| Crystal | Symmetry | Method | Remark | Formation energy per atom [eV/atom] |
|---|---|---|---|---|
| TiMo2Ru | I4/mmm | HSE06 | doubtful: it includes the strain energy of another functional's geometry | -0.30 |
| orthorhombic intermetallic W3Rh5 | Amm2, #38 | PET-MAD-S 1.6 (machine-learned potential) | - | -0.20 |